Crystal	Space group	System	Functional	Remark	Work function φ [eV]
Sr2Pd4As3	I-4m2	(100) surface, 4.3 Å film	HSE06 hybrid DFT	-	3.75
Nb4W5	I4/mmm	(100) surface, 9.6 Å film	DFT-LDA	-	3.65
Sn3Se4	R-3m, #166	freestanding sheet, 2L	rVV10	-	5.40
Ti5Co	P63/mmc	(10-10) surface, 9.4 Å film	WC	-	3.14
Sc5GeTe4	I4/m, #87	(100) face, d_slab = 9.1 Å	r2SCAN meta-GGA	-	3.26
V3Mo2Rh	P4/mmm, #123	(110) face, d_slab = 8.6 Å	r2SCAN meta-GGA	-	4.69
MgRu2Ge2	I4/mmm, #139	(100) face, d_slab = 8.4 Å	WC	-	4.50
Hf2ZrS4Se2	-	neutral vacant Se site (next to 1 Hf and 2 Zr) in a sheet, cell size N_atoms = 27	DFT-LDA	-	5.25
Zr2NbSe6	C2/m, #12	freestanding sheet, 1L	r2SCAN+SOC	-	5.22
YSc2Cu	-	(110) slab, roughly 8 angstroms thick, using the ordered phase's crystallographic axes, outermost scandium atoms replaced by lithium	optB88-vdW	-	2.58
Ti2InN	R3m, #160	(11-20) face, d_slab = 6.1 Å	DFT (PBEsol)	-	3.52
Pt6Cu5Sb	Immm, #71	(001) face, d_slab = 17.8 Å	HSE03	-	5.05
HfZrAg	I4mm	(110) surface, 6.8 Å film	rev-vdW-DF2	-	3.96
Ag4Al3	R-3m, #166	(11-20) face, d_slab = 7.2 Å	DFT (PBEsol)	-	4.19
Pt5Al	P4/mmm, #123	(101) face, d_slab = 10.8 Å	r2SCAN meta-GGA	-	5.25
LiScIrSb	F-43m, #216	(110) face, d_slab = 4.5 Å	r2SCAN meta-GGA	-	2.53
Sc2CuGa2	P4/mbm, #127	(100) face, d_slab = 6.4 Å	HSE12s	-	3.40
LaBi3	I4/mmm, #139	(100) face, d_slab = 9.4 Å	DFT (PBEsol)	-	3.65
HoAu2	I4/mmm, #139	(001) face, d_slab = 4.5 Å	PBEsol+U	-	4.63
Ba4InO	I4_1/a, #88	(001) face, d_slab = 18.0 Å	r2SCAN meta-GGA	-	2.03
Sc3ZnGa3Ge2	P-62m, #189	(10-10) face, d_slab = 17.6 Å	DFT-LDA	-	3.60
TiHg	-	(101) slab, roughly 14 Å in thickness, outermost Hg sites occupied by Pd	r2SCAN meta-GGA	doubtful	4.03
Ti2ZnAl	P4/mmm, #123	(110) face, d_slab = 5.9 Å	MS1	-	3.84
HfTiB4	I-4m2	(100) surface, 6.4 Å film	HSE06 hybrid DFT	-	4.61
BaZnAl3	I-4m2	(100) surface, 8.9 Å film	DFT (PBEsol)	-	3.58
YAg2In	-	(110) slab, roughly 10 Å in thickness, outermost Ag sites occupied by Cd	HSE06 hybrid DFT	-	4.05
W5Ag	-	(010) film, about 14 Å thick ({100} on the underlying cubic axes)	DFT (PBEsol)	-	4.47
ZrAu	P4/mmm, #123	(101) face, d_slab = 9.8 Å	DFT-LDA	-	4.11
TaMnFeSn	F-43m, #216	(110) face, d_slab = 12.9 Å	DFT (PBEsol)	doubtful	4.63
La3ZnIn2	P-3m1, #164	(10-10) face, d_slab = 9.4 Å	HSE06 hybrid DFT	-	3.16
Cr2RhN	R3m, #160	(11-20) face, d_slab = 4.0 Å	HSE06 hybrid DFT	-	4.02
RhAu2Zn3	P4/mmm	(110) surface, 4.3 Å film	DFT (PBEsol)	-	4.77